With r2SCAN meta-GGA, we obtain for the (001) surface of Mg2B25 (P-4n2) (ending in 2 B over 10 B and, on the other side, ending in Mg over 2 B) a mean surface energy of 2.94 J/m² and a mean tensile surface stress averaged over directions of -0.7 N/m. Calculations on a L21 AlHfCu₂(110) slab (AlHfCu2-terminated, with AlHfCu2 beneath) with r2SCAN meta-GGA yield a tensile surface stress averaged over directions of 2.5 N/m. With r2SCAN meta-GGA, we obtain for an AgGdSi(101̄0) slab (No. 189) (Ag-terminated, with Si beneath) a work function of 4.1 eV. With r2SCAN+rVV10 with HSE06 band edges, we obtain for antisite Ba on the Mg sublattice in Bi₂Mg₂Ba (No. 164) (in the growth limit that most favours this defect) a formation energy with Fermi level in mid gap of 1.50 eV.